DFT results

antimony monohydride (space group No. 12) was studied in r2SCAN+rVV10, where its computed direct band gap equals 2.08 eV and its computed energy gap including spin-orbit interaction equals 1.20 eV.
strontium peroxide (space group No. 136) was studied in HSE06, where its computed direct band gap equals 5.80 eV and its computed energy gap including spin-orbit interaction equals 5.26 eV.
Ba₃Fe₂Ta₆O₂₁ (space group No. 15) was studied in r2SCAN+U, where its computed direct band gap equals 2.87 eV and its computed energy gap including spin-orbit interaction equals 2.72 eV.
Ce₅C₂Br₉ (space group No. 62) was studied in r2SCAN+U, where its computed direct band gap equals 1.50 eV.
Within r2SCAN+rVV10, C₁₁H₂₁N₂O₅P (space group No. 4) is found to have a computed direct band gap of 4.39 eV.
K₂CmF₆ (space group No. 71) was studied in HSE06, where its computed direct band gap equals 2.40 eV and its computed energy gap including spin-orbit interaction equals 2.34 eV.
Within HSE06, CsRu(SO₄)₂ (space group No. 148) is found to have a computed direct band gap of 2.72 eV.
Within HSE06, VO2F (space group Pnma) is found to have a computed direct band gap of 4.32 eV and a computed energy gap including spin-orbit interaction of 4.09 eV.
Within HSE06, Cs₃UF₈ (space group No. 186) is found to have a computed direct band gap of 3.82 eV.
KHC5O4S2 (space group P21/c) was studied in HSE06, where its computed direct band gap equals 1.65 eV and its computed energy gap including spin-orbit interaction equals 1.65 eV.
Within HSE06, C₁₇H₁₁BCl₂F₂N₂O₂ (space group No. 2) is found to have a computed direct band gap of 2.23 eV and a computed energy gap including spin-orbit interaction of 2.21 eV.
BaCu₃Ti₄O₁₂ (space group No. 204) was studied in r2SCAN+U, where its computed direct band gap equals 1.97 eV.
RbTlCaCl4 (space group I4mm) was studied in HSE06, where its computed direct band gap equals 5.48 eV, its computed energy gap including spin-orbit interaction equals 5.07 eV and its computed direct band gap with SOC equals 5.07 eV.
Within r2SCAN, K3Sb2(NO3)2F7 (space group C2/m) is found to have a computed direct band gap of 3.70 eV and a computed energy gap including spin-orbit interaction of 3.62 eV.
RbAg2F7 (space group C2/c) was studied in HSE06, where its computed direct band gap equals 3.04 eV and its computed energy gap including spin-orbit interaction equals 2.96 eV.
RaCr₂(P₂O₇)₂ (space group No. 2) was studied in HSE06, where its computed direct band gap equals 5.20 eV and its computed energy gap including spin-orbit interaction equals 5.18 eV.
Within HSE06, TaOsSb (space group No. 216) is found to have a computed direct band gap of 2.35 eV, a computed energy gap including spin-orbit interaction of 1.15 eV and a computed direct band gap with SOC of 2.25 eV.
Within HSE06, Na₂LiSb (space group No. 194) is found to have a computed direct band gap of 1.36 eV, a computed energy gap including spin-orbit interaction of 1.17 eV and a computed direct band gap with SOC of 1.17 eV.
Within r2SCAN+rVV10, FrTlS4 (space group P1) is found to have a computed direct band gap of 1.65 eV, a computed energy gap including spin-orbit interaction of 1.42 eV and a computed direct band gap with SOC of 1.49 eV.
CrTiTaO₆ (space group No. 163) was studied in r2SCAN+U, where its computed direct band gap equals 2.35 eV and its computed energy gap including spin-orbit interaction equals 2.26 eV.
Within r2SCAN+rVV10, K₂TlPaSe₄ (space group No. 10) is found to have a computed direct band gap of 1.03 eV and a computed energy gap including spin-orbit interaction of 0.61 eV.
Within HSE06, Na₂MnNpS₄ (space group No. 10) is found to have a computed direct band gap of 2.13 eV.
Within HSE06, SrLaCuSbO6 (space group Pc) is found to have a computed direct band gap of 3.82 eV and a computed energy gap including spin-orbit interaction of 3.68 eV.
Y₂InCl₇ (space group No. 62) was studied in HSE06, where its computed direct band gap equals 4.84 eV and its computed energy gap including spin-orbit interaction equals 4.69 eV.
In₂ThSnTe₄ (space group No. 10) was studied in HSE06, where its computed direct band gap equals 0.62 eV, its computed energy gap including spin-orbit interaction equals 0.54 eV and its computed direct band gap with SOC equals 0.59 eV.
alpha-zinc silicate was studied in HSE06, where its computed direct band gap equals 4.84 eV and its computed energy gap including spin-orbit interaction equals 4.84 eV. In the lab, it shows a band gap of 5.4 eV (willemite).
Within HSE06, CsKCuAs (space group P21/m) is found to have a computed direct band gap of 1.44 eV and a computed energy gap including spin-orbit interaction of 1.43 eV.
Within GW (G0W0 from r2SCAN), Mg3PN (space group P4/mbm) is found to have a computed direct band gap of 2.66 eV, a quasiparticle weight at the valence band maximum of 0.77 and a quasiparticle renormalization factor Z at the CBM of 0.80.
LiAlAs₂O₇ (space group No. 5) was studied in HSE06, where its computed direct band gap equals 5.66 eV and its computed energy gap including spin-orbit interaction equals 5.58 eV.
FrGaH₃ (space group No. 12) was studied in HSE06, where its computed direct band gap equals 3.84 eV, its computed energy gap including spin-orbit interaction equals 3.75 eV and its computed direct band gap with SOC equals 3.83 eV.
Ba₂SrUO₆ (space group No. 148) was studied in HSE06, where its computed direct band gap equals 4.21 eV, its computed energy gap including spin-orbit interaction equals 3.87 eV and its computed direct band gap with SOC equals 3.90 eV.
Within HSE06, Na₂SrThSe₄ (space group No. 10) is found to have a computed direct band gap of 2.72 eV, a computed energy gap including spin-orbit interaction of 2.61 eV and a computed direct band gap with SOC of 2.61 eV.